Simulation summary

WC gives the (11-20) surface plane of Ag1 Br1 O2 Sr2 (#166) (4.0 Å thick film) a CBM depth below vacuum of 1.14 eV.
HSE06 hybrid DFT gives a neutral Cd vacancy (next to 2 S and 2 Se) in Cd4SSe3 (Amm2) (32-atom cell) a computed widest band gap in the vicinity of the Fermi level of 1.730 eV and a computed ε(lowest unoccupied) − ε(highest occupied) of 0.000 eV.
vdW-DF3-opt1 gives the (001) surface of WIr8 (I4/mmm) (7.7 Å film) (remark: doubtful: it includes the strain energy of another functional's geometry) a surface formation energy of 3.59 J/m^2.
SevenNet-l3i5 (machine-learned potential) gives Al5 Ni4 Ru1 (#12) (remark: without LO-TO splitting) a top zone-centre optical mode of 366 cm⁻¹.
DFT (PBEsol) gives lithium tetraselenophosphate (Li3PSe4) (#31) a Hill-averaged shear modulus G_H of 9.08 GPa, an E_Hill of 24.52 GPa, a Poisson's ratio ν_H in the Hill approximation of 0.350, an aggregate compressional wave velocity V_P of 3.412 km/s, a transverse wave speed c_T in a polycrystalline solid of 1.640 km/s and a θ_D from elastic constants of 194.2 K.
HSE06 hybrid DFT gives Bi substituting for Nb in NbPd2 (Immm) (1 in 9) an average DOS within approximately ±0.4 eV of the Fermi level of 0.514 states/eV per atom.
HSE06 hybrid DFT gives a neutral Li interstitial in InAl5N5P (Cm) (36-atom cell) a computed widest band gap in the vicinity of the Fermi level of 0.779 eV and a computed ε(lowest unoccupied) − ε(highest occupied) of 0.000 eV.
PET-OMat-S (machine-learned potential) predicts that the (100) surface plane of Ir1 Nb2 Si2 (#127) (12.2 Å thick film) has a surface formation energy of 2.24 J/m^2.
PBEsol+D3(BJ) predicts that a neutral Al-on-P antisite (site 2 of 6) in GaAl2P3 (P3m1) (48-atom cell) has a computed ε(lowest unoccupied) − ε(highest occupied) of 0.000 eV.
SevenNet-0 (machine-learned potential) predicts that the (100) surface plane of Ir1 Si2 Y2 (#127) (9.7 Å thick film) has a surface formation energy of 1.14 J/m^2.
HSE06 hybrid DFT predicts that the (11-20) surface plane of At1 Ba1 Bi1 Sr1 (#160) (5.0 Å thick film) has an average distance from each atom to its closest neighbor of 3.298 Å, a slab thickness between the outermost nuclei of 2.660 Å and a minimum interatomic distance of 3.226 Å.
DFT-LDA gives Au3 Pt1 (#25) an average DOS within approximately ±0.4 eV of the Fermi level of 0.452 states/eV per atom.
r²SCAN+rVV10 predicts that a chlorine atom occupying a fluorine lattice site (ClF) in a sheet of Ac1 Br1 F1 I1 (sublattice concentration 1/9) has a CBM depth below vacuum of 2.90 eV.
MS-PBEl predicts that an indium atom occupying a germanium lattice site (InGe) in Ge2 Mo2 Si8 W3 (#12) (sublattice concentration 1/6) (remark: doubtful: it includes the strain energy of another functional's geometry) has a substitution energy of 1.74 eV.
LAK gives As substituting for Ti in Sn2TiO4 (P42/mbc) (1 in 4) (remark: doubtful: the moment doesn't fit the electron count, so bands are partly filled on this k-mesh) a net spin magnetization integrated over the cell of 0.500 μ_B and a largest on-site spin moment of 0.331 μ_B.
SevenNet-0 (machine-learned potential) gives the (110) surface plane of Al1 Y2 Zn1 (#225) (5.0 Å thick film) a surface formation energy of 0.83 J/m^2.